Calculations on an In atom (bonded to 5 O at 2.05 to 2.17 Å) in In-Ga-Zn oxide (amorphous, 5:1:3 metal atomic ratio) (undefected host, quenched structure no. 3) with DFT (r2SCAN) (remark: such values missed their lab check, which had only other elements; a learned potential made the glass) yield a quadrupole coupling C_Q of ¹¹⁵In of -177 MHz and a field-gradient asymmetry η of 0.35. With DFT-PBEsol, we obtain for Pt$_{2}$Si (#139) (cell and coordinates from the r²SCAN meta-GGA) a ballistic conductance per area (across the (001) plane) of 0.990 ×10¹⁵ S/m², a ballistic conductance per area (across the (100) plane) of 0.498 ×10¹⁵ S/m², a ballistic conductance per area (across the (110) plane) of 0.542 ×10¹⁵ S/m², a ballistic conductance per area (across the (101) plane) of 0.699 ×10¹⁵ S/m² and a ballistic conductance per area (across the (111) plane) of 0.627 ×10¹⁵ S/m². Calculations on the cleavage of the Si–C bond in Si(OH)$_{3}$-CH(SiH$_{3}$)$_{2}$ (model cluster for SiC or SiCO) by aqueous HF$_{2}$⁻ (microsolvated by 3 extra waters, 1 mol/L etchant, associative route) with r2SCAN-D4/SMD//B3LYP-D4 (remark: this method missed its lab check) yield a Gibbs energy barrier at 25 °C (largest rise from the reactants or any minimum reached first) of 104.1 kJ/mol and a log10 of the Eyring rate per bond in s⁻¹ (25 °C, 1 mol/L of etchant) of -5.4. With r2SCAN+rVV10, we obtain for wz-GaN with Ge and compensating vacancies on 12.5% and 4.17% of the cation lattice sites, respectively (unstressed, one Ga$_{40}$Ge$_{6}$N$_{48}$ SQS, uniform polarity inversion across the flat-layer hexagonal state) a volume per cation site (at the transition state) of 22.01 Å³, a c/a ratio (at the transition state) of 1.432 and a calculated band gap (at the transition state) of 1.64 eV. Calculations on [Ni(C$_{7}$H$_{6}$N$_{2}$)(H$_{2}$O)$_{5}$]²⁺ in aqueous solution (octahedral, triplet, ligand bound by 1 ring N, protonated at ring N; ligand, in any protonation state: benzimidazole) with B3LYP-D4/C-PCM with 12 explicit outer waters yield a mean bond length from Ni to the ligand's ring N of 2.061 Å, a mean bond length from Ni to water of 2.120 Å, a number of hydrogen bonds donated to the outer waters of 10 and a number of hydrogen bonds accepted from the outer waters of 5. With DFT (r2SCAN), we obtain for an O atom (bonded to 2 In, 1 Ga and 1 Zn; 2.11 Å from the defect) at interstitial H (charge -1; as a hydroxyl; nearest metals Ga at 2.3 Å, In at 2.4 Å, Zn at 2.7 Å, In at 2.7 Å and Zn at 2.8 Å) in In-Ga-Zn oxide (amorphous, 2:1:2 metal atomic ratio) (remark: not checked against measurements; a learned potential made the glass; it may ionize in a larger cell; metals trap two of the electrons, and in HSE06 such forms are almost never as stable as charge +1; without the cell's charged background, about 0.2 eV higher per unit of positive charge; with the core hole its sign may differ) an initial-state O 1s binding-energy shift (relative to its element's mean in the defect-free film) of -0.27 eV and an initial-state O 1s binding-energy shift (relative to the same atom without the defect) of 0.04 eV. With r2SCAN-D4//ωB97X-D3(BJ), we obtain for dissociative electron attachment to gas-phase MoO$_{2}$Cl$_{2}$(AsH$_{3}$) yielding Cl⁻ and MoO$_{2}$Cl(AsH$_{3}$) (remark: not checked against measurements) a thermochemical threshold energy at 0 K of 0.04 eV. With rev-vdW-DF2//r2SCAN+rVV10, we obtain for the reaction SiH2Cl* → SiH2* + Cl* (decomposition of an adsorbed fragment; the group's Cl moves to a surface Si atom that is three or more bonds from its site, and its Si atom bonds to a surface Si atom that is two bonds from its site) at the two atoms of one dimer (Si-SiH2Cl and Si-Cl) on otherwise clean Si(001) surface in its 2×1 reconstruction under −3.0% in-plane strain (lateral cell area of 2.22 nm²) (remark: not checked against measurements) a reaction energy (to the product, at the best site found) of -0.76 eV. With transition-state theory on rev-vdW-DF2//r2SCAN+rVV10, we obtain for the reaction O-H* + Mo(PhEt)2 → O-Mo(PhEt)(PhEt·H)* (Mo(PhEt)2 = bis(ethylbenzene)molybdenum) at a full inhibitor layer of aniline (bound by aniline + OH* → C6H6N* + H2O; 4.5 per nm²), less one molecule per cell, on amorphous Al$_{2}$O$_{3}$ surface bearing 7.2 OH groups per nm² (1.11 nm² slab cell, gas phase at 10 Pa) (remark: not checked against measurements; from a constrained structure, not a true saddle; one patch of a glass that a learned potential made; the slab has a lower form; with estimated vibrations) a log10 of the rate constant of the reaction from the adsorbed state in s⁻¹ (250 °C) of -54.5. Calculations on the gas-phase reaction Al(NMe2)(OH)2 → Al(NMe2)(OH) + OH with CCSD(T)//PBE0-D3(BJ) (remark: not checked against measurements) yield a bond dissociation enthalpy at 298 K of 538.0 kJ/mol. With hybrid DFT (HSE06), we obtain for Pca21-phase ZrO$_{2}$ doped with 6.25% La and 6.25% Gd (cation-site basis) and containing 3.12% compensating O vacancies (O-site basis) (cell and ions relaxed to zero stress, single Zr$_{28}$La$_{2}$Gd$_{2}$O$_{62}$ SQS cell, single-domain state, 1 along the long axis, 3 along P measured from the fluorite phase) (remark: not checked against measurements; the polar phase is strongly distorted; functionals disagree widely) a piezoelectric constant d33,f of a clamped film (along c) of 0.39 pm/V. With r2SCAN+rVV10, we obtain for F-substituted GaN(0001) (2.9 OH replaced per nm², top Ga initially 75% OH-capped and 25% H$_{2}$O-capped) (A = 1.05 nm² per surface cell) (remark: from a provisional projection; the polar slab has an unscreened field; the starting surface has a lower form) a mean ICOHP of the intact back bonds to N before the modification (surface Ga bonded to 1 F of the added atoms) of -5.60 eV and a mean ICOHP of the intact back bonds to N after the modification (surface Ga bonded to 1 F of the added atoms) of -5.70 eV. Calculations on one titanium atom on free-standing graphene with a single carbon vacancy whose 3 rim atoms are replaced by nitrogen (where the atom settles on the sheet) with r2SCAN+rVV10 (remark: this method missed its lab check) yield a distance from the sheet's mid-plane of 1.33 Å. With DFT (r2SCAN), we obtain for an O atom (neighbours Ga at 1.90 Å (which has 4 O), Zn at 2.09 Å (4 O), In at 2.14 Å (4 O), In at 2.58 Å (6 O); 4.12 Å from the defect) at an O vacancy holding one H (charge 0; as H on metal; the missing O was bonded to 1 In, 1 Ga and 1 Zn; nearest metals Zn at 1.8 Å, In at 2.4 Å, Ga at 2.8 Å, In at 3.2 Å and Zn at 3.4 Å) in amorphous InGaZnO4 of low density (5.53 g/cm³) (remark: a learned potential made the glass; it may ionize in a larger cell; this form is never the stable one in HSE06) a net s spin on the atom (in its PAW sphere) of 0.008 electrons and a net p spin on the atom (in its PAW sphere) of 0.043 electrons. With ωB97M-V/SMD//B3LYP-D4, we obtain for the aqueous cleavage of the B-O bond of B(OH)2-OPO(OH)2 (a cluster model of borophosphosilicate glass) by OH⁻ (microsolvated by 3 extra waters, 1 mol/L etchant, associative route) (remark: this method missed its lab check; in ωB97M-V/SMD it lies below a neighboring minimum, so is no barrier from that side) a Gibbs energy of the second transition state relative to the separated reactants (H transfer, 25 °C) of -73.3 kJ/mol. Calculations on CH$_{3}$Cl(ads) on Mo(321) with RPBE//rev-vdW-DF2 (remark: the same calculation in rev-vdW-DF2 missed its lab check) yield an adsorption energy (negative if bound) of -0.26 eV and a formation energy (against CH4(g), HCl(g) and H2(g)) of 0.68 eV.